DFT results

According to optB88-vdW//r2SCAN+rVV10, the reaction O-H* + Mo(cht)(CO)3 → O-Mo(CO)3(cht·H)* (Mo(cht)(CO)3 = tricarbonyl(cycloheptatriene)molybdenum) at a full inhibitor layer of (dimethylamino)trimethylsilane (bound by SiMe3(NMe2) + H* → SiC3H9* + C2H7N; 2.8 per nm²) on OH-terminated amorphous SiO2 (4.1 OH nm⁻²) (lateral cell area: 1.45 nm²) (remark: not checked against measurements; from a constrained structure, not a true saddle; one patch of a glass that a learned potential made; the slab has a lower form; the true top may be higher) has a transition-state energy relative to the separated reactants of 1.53 eV, an energy barrier with respect to the adsorbed state of 2.36 eV and a shift of the transition-state energy by the inhibitor, inhibited less uninhibited surface, each at its best site of 1.79 eV.